Computed values

r2SCAN+rVV10//rev-vdW-DF2 gives adsorbed CCHCHCCCH2CH2CO on Ir(211) (remark: the same calculation in rev-vdW-DF2 missed its lab check) a ΔE_f (vs. CH4(g), H2O(g), H2(g)) of 7.39 eV.